Compound, System, Method, r_Pt–I (new bond in product 1) [Å], Mayer bond order of the first product's new platinum–iodine bond, First product's Hirshfeld charge on platinum [e]
reaction of gaseous Pt(CH₃)₂(cod) with SiH₂I₂ to give Pt(CH₃)(cod)I and SiH₂ICH₃, "cod: 1,5-cyclooctadiene", ωB97X-D3(BJ), 2.58, 0.80, 0.35